Q: What does r²SCAN+SOC give for Mo-site Nb (site 1 of 2) in MoN [P6₃/mmc, No. 194] (sublattice concentration 1/16) (remark: doubtful: it includes the strain energy of another functional's geometry)?
A: The substitution energy is -1.84 eV.

Q: What does PBEsol give for a neutral H interstitial in dhcp Al [P63/mmc] (48-atom cell, from the pure elements) (remark: doubtful: it includes the strain energy of another functional's geometry)?
A: The defect formation energy is 0.57 eV.

Task: estimate the r2SCAN result for the (100) surface of CoNiSi4 [C2/m] (18.5 Å film) (remark: doubtful: it includes the strain energy of another functional's geometry).
Answer: surface energy 1.47 J/m²

Task: estimate the PBE result for TiNbCN [R3m, No. 160].
Answer: volume 10.5 Å³ per atom

Task: estimate the PET-OMat-S (machine-learned potential) result for a FeB-type HfSi(0 0 1) slab (7.9 Å thin film).
Answer: surface energy 2.21 J/m²

Task: estimate the MS2 result for a sheet of P-AuBr (1-layer).
Answer: ionization potential 5.33 eV

Task: estimate the PBEsol result for the neutral Na self-interstitial in ordered NaCl₀.₅Br₀.₅ [R3̄m, No. 166] (28-atom cell, chemical potentials of the pure elements) (remark: doubtful: it includes the strain energy of another functional's geometry).
Answer: defect formation energy 1.96 eV

Q: What does HSE06@PBE give for Rb3TaO8 [I-42m]?
A: The calculated widest gap near the Fermi level is 5.781 eV and the calculated gap between filled and empty levels is 5.781 eV.

Task: estimate the SevenNet-0 (machine-learned potential) result for ordered In₀.₅Al₀.₅N [Pmc2₁, No. 26].
Answer: volume 13.1 Å³ per atom

Q: What does WC give for a MoAlB MAB phase(0 0 1) slab (6.2 Å thin film)?
A: The density of states within about 0.2 eV of the Fermi level is 0.681 states/eV per atom.

Q: What does RPBE give for Si-site Ga (site 2 of 3) in SnSi₂Ge₃ [Cm, No. 8] (sublattice concentration 1/12)?
A: The calculated gap between filled and empty levels is 0.000 eV.

Q: What does LDA give for PbSnSSe [R3m, No. 160] (remark: doubtful: the gap is so narrow that the bands may be crossed or inverted)?
A: The calculated smallest direct gap is 0.134 eV.